Calculated properties

With r2SCAN meta-GGA, we obtain for the neutral Ti self-interstitial in Ti4MgO8 (No. 119) (supercell size: 26 atoms) a largest atomic shift in the host crystal of 1.998 Å.
Calculations on the neutral Au self-interstitial in Sn4Au3Sr2Ge (No. 115) (supercell size: 30 atoms) with DFT (PBEsol) yield a largest atomic shift in the host crystal of 0.502 Å.
With DFT (PBEsol), we obtain for a neutral Li interstitial defect in PbCl2-type EuCl2 (supercell size: 24 atoms) a largest atomic shift in the host crystal of 0.640 Å.
Calculations on a neutral B interstitial defect in InPd5 (No. 155) (supercell size: 24 atoms) with r2SCAN meta-GGA yield a largest atomic shift in the host crystal of 0.222 Å.
With r2SCAN meta-GGA, we obtain for a neutral Co interstitial in CoAl5 (I4/mcm) (24-atom cell) a largest atomic shift in the host crystal of 0.098 Å.
Calculations on a neutral N interstitial defect in Ga2Pt9Ta (No. 123) (supercell size: 24 atoms) with r2SCAN meta-GGA yield a largest atomic shift in the host crystal of 0.183 Å.
With r2SCAN meta-GGA, we obtain for a neutral vacant Ti site in Sn2V5Ti (No. 115) (supercell size: 32 atoms) a largest atomic shift in the host crystal of 0.137 Å.
Calculations on a neutral Cu interstitial defect in CrIrTlO6 (No. 149) (supercell size: 27 atoms) with DFT (PBEsol) (remark: doubtful) yield a largest atomic shift in the host crystal of 0.217 Å.